Simulation summary

With transition-state theory on r2SCAN+rVV10, we obtain for methoxo(methyl)bis(methylcyclopentadienyl)hafnium adsorbed on a full inhibitor layer of bis(dimethylamino)dimethylsilane (bound by SiMe2(NMe2)2 + H* → SiC4H12N* + C2H7N; 2.1 per nm²), less one molecule per cell, on amorphous SiO2 with 4.1 OH per nm² (1.45 nm² cell) (remark: not checked against measurements; one patch of a glass that a learned potential made; the reference layer relaxed to a lower form; the slab has a lower form; with estimated vibrations) a molecular desorption activation energy from the local Arrhenius slope at 250 °C of 0.82 eV, a base-10 logarithm of the Arrhenius A factor for non-dissociative desorption in s⁻¹ at 250 °C of 18.8, a log10(k_des/s⁻¹) for molecular desorption at 150 °C of 9.0, a log10(k_des/s⁻¹) for molecular desorption at 250 °C of 10.9 and a log10(k_des/s⁻¹) for molecular desorption at 350 °C of 12.1.